V3W3Ge2 (R32) by PET-OMat-S (machine-learned potential) (remark: without LO-TO splitting) -> top optical phonon 301 cm-1
ordered W0.5Mo0.5O2 (C2/m), In_Mo center, 1/6 substitution by PET-OMAD-S (machine-learned potential) -> substitution energy 1.85 eV
Y2Cu2O5 (C2/m) by PBEsol -> bulk modulus 144 GPa
Y5Si3 (P6_3/mcm), Pd_Y center (8-fold site), 5% Pd substitution by SG4 -> density of states within about 0.4 eV of the Fermi level 0.656 states/eV per atom
AgCuGa4 (P4/mmm), (101) surface, 13.7 Å film by HSE06 (remark: doubtful: it includes the strain energy of another functional's geometry) -> surface energy 0.78 J/m2
ordered Zr0.5Ti0.5Te2 (P2/m), Te_Ti^{0} center, 24 atoms per supercell, pure elements as reference by HSE06+D3(BJ) (remark: doubtful: it includes the strain energy of another functional's geometry) -> defect formation energy 2.90 eV
ordered In0.2Ga0.8P0.4Sb0.6 (R3m), (11-20) slab, 4.2 Å slab by LDA -> electron affinity 3.97 eV
Ba2Au5Ag5 (Pmmm), Vac_Ba^{0} center (next to 12 Ag and 6 Au), 24 atoms per supercell, pure elements as reference by PBEsol -> defect formation energy 3.07 eV
SrLaTi2O6 (Pmn2_1) by PBEsol+U -> density of states within about 0.4 eV of the Fermi level 0.305 states/eV per atom
RuS (ruthenium monosulfide), 2D sheet by PBEsol -> density of states within about 0.4 eV of the Fermi level 0.316 states/eV per atom
Ba2Al (C2/m), (110) surface, 8.8 Å film by r2SCAN+rVV10 -> density of states within about 0.2 eV of the Fermi level 1.174 states/eV per atom
CaAu3Zn3 (P6_3/m), (0001) slab, 10.5 Å slab by r2SCAN -> work function 3.26 eV
Be4Sn4P4Bi3Sb (P1) by MACE-MPA-0 (machine-learned potential) -> volume 24.6 Å³/atom
Si4C3Ge (Pmc21) by PET-MAD-S 1.6 (machine-learned potential) -> volume 12.5 Å³/atom
Mg4ZrNb3N8 (R-3m), Vac_N^{0} center (next to 3 Mg and 3 Nb), 32 atoms per supercell, pure elements as reference by optB86b-vdW (remark: doubtful: it includes the strain energy of another functional's geometry) -> defect formation energy 2.93 eV
alpha-vanadium(V) oxide (Pmmn), (100) slab, 5.3 Å slab by r2SCAN -> surface energy 0.36 J/m2
millerite (nickel monosulfide), (11-20) slab, 14.1 Å slab by PBEsol -> surface energy 0.80 J/m2
MnCO3 (manganese(II) carbonate) (P2/c), Sn_C center, 1/6 substitution by MGGAC (remark: not the ground state) -> net spin moment of the cell 30 μB, largest spin moment on one atom 4.619 μB
In5Ga2P7 (R3m), Sn_Ga center (site 1 of 2), 1/6 substitution by vdW-DF2 (remark: doubtful) -> net spin moment of the cell 0.376 μB, largest spin moment on one atom 0.060 μB
ordered SnMoS3.5Te0.5 (Cm) by HSE03 -> density of states within about 0.4 eV of the Fermi level 0.266 states/eV per atom
MgRu2Ge2 (P4/mbm), Ru_Mg^{0} center, 30-site supercell by r2SCAN -> density of states within about 0.4 eV of the Fermi level 0.431 states/eV per atom
Cs3AgF4 (Immm), (100) surface, 10.1 Å film by WC -> calculated smallest direct gap 1.672 eV
Mn6Co5Ge (Cmmm) by PET-OMat-S (machine-learned potential) -> bulk modulus 133 GPa
SrMnF6 (R-3m), (11-20) slab, 10.7 Å slab by r2SCAN+rVV10 -> ionization energy 9.00 eV